Compound & Space group & Functional & Span between the two doping limits [eV] \\
\hline
Ag2CdSiTe4 & I-42m & derived from HSE06, and from the study of doping limits (r2SCAN+rVV10, against HSE06's band edges) & 0.37 \\
ordered Hg0.5Cd0.5Te & P-4m2 & derived from HSE06, and from the study of doping limits (r2SCAN+rVV10, against HSE06's band edges) & 1.23 \\
LuGaO3 & P63cm & derived from HSE06, and from the study of doping limits (r2SCAN, against HSE06's band edges) & 3.56 \\
Ag2ZnSiS4 & I-4 & derived from HSE06+D3, and from the study of doping limits (r2SCAN, against HSE06's band edges) & 1.52 \\
AgAlTeS & Cc & derived from HSE06, and from the study of doping limits (r2SCAN, against HSE06's band edges) & 1.26 \\
CdAl4As4S & R3m & derived from HSE06, and from the study of doping limits (r2SCAN, against HSE06's band edges) & 1.24 \\
orthorhombic MgSiN2 & Pna21 & derived from HSE06, and from the study of doping limits (r2SCAN+rVV10, against HSE06's band edges) & 4.13 \\
stannite Cu2ZnGeS4 & - & derived from HSE06, and from the study of doping limits (r2SCAN+rVV10, against HSE06's band edges) & 0.66 \\
ZrSnO4 & Cmmm & derived from HSE06, and from the study of doping limits (r2SCAN, against HSE06's band edges) & 3.56 \\
ordered Hg0.5Zn0.5Te & I-42d & derived from HSE06, and from the study of doping limits (r2SCAN+rVV10, against HSE06's band edges) & 1.38 \\
NdGaTe2 & P21/m & derived from HSE06, and from the study of doping limits (r2SCAN+rVV10, against HSE06's band edges) & 0.91 \\
MgMo3S4 & P-1 & derived from HSE06, and from the study of doping limits (r2SCAN+rVV10, against HSE06's band edges) & 0.67 \\
Hg3CdS4 & I-42m & derived from HSE06, and from the study of doping limits (r2SCAN+rVV10, against HSE06's band edges) & 1.67 \\
ordered Ga0.2Al0.8Sb & R3m & derived from HSE06, and from the study of doping limits (r2SCAN, against HSE06's band edges) & 2.14 \\
Cd2ZnSe3 & Imm2 & derived from HSE06, and from the study of doping limits (r2SCAN+rVV10, against HSE06's band edges) & 2.62 \\
LuCuS2 & P3m1 & derived from HSE06, and from the study of doping limits (r2SCAN, against HSE06's band edges) & 1.09 \\
CuIn2AsS2 & I-4m2 & derived from HSE06, and from the study of doping limits (r2SCAN, against HSE06's band edges) & 0.90 \\
MgCd2S3 & Cmc21 & derived from HSE06, and from the study of doping limits (r2SCAN+rVV10, against HSE06's band edges) & 3.28 \\
ordered Cd0.25Zn0.75Se & P-43m & derived from HSE06, and from the study of doping limits (r2SCAN+rVV10, against HSE06's band edges) & 2.75 \\
ZnBeO2 & I-42d & derived from HSE06, and from the study of doping limits (r2SCAN, against HSE06's band edges) & 4.09 \\
Ga2Te5 & I4/m & derived from HSE06, and from the study of doping limits (r2SCAN+rVV10, against HSE06's band edges) & 1.11 \\
LiMg2InTe4 & I-42m & derived from HSE06, and from the study of doping limits (r2SCAN, against HSE06's band edges) & 1.06 \\
Sb2Se2S & R-3m & derived from HSE06, and from the study of doping limits (r2SCAN+rVV10, against HSE06's band edges) & 0.70 \\